DFT results

Calculations on a freestanding sheet of Na<sub>2</sub>ReI<sub>4</sub>Br<sub>2</sub> with HSE06 (remark: doubtful: it includes the strain energy of another functional's geometry) yield an E<sub>mix</sub> (reference: Na<sub>2</sub>ReI<sub>6</sub> and Na<sub>2</sub>ReBr<sub>6</sub> sheets of the same type) of 1.785 meV/atom.